DFT results

Crystal  Case  Theory  Remark  Reorganization energy in charge state +2, from the optimized geometry of charge state +1 [eV]  Huang–Rhys factor in charge state +2, starting from the geometry of charge state +1  Effective phonon energy at charge +2, +2/+1 configuration coordinate [meV]  Reorganization energy in charge state +1, from the optimized geometry of charge state +2 [eV]  Huang–Rhys factor in charge state +1, starting from the geometry of charge state +2  Effective phonon energy at charge +1, +2/+1 configuration coordinate [meV]
c-Si  arsenic at a substitutional site complexed with fluorine in an interstitial position (As_{Si}–F_{i}), spin magnetic moments of 0 and 1 μB in charge states +2 and +1, respectively  DD-r2SCAN  one charge is never the lowest (negative U); the pair isn't bound at some charges; such values missed their lab check  0.23  8.2  28  0.12  6.3  18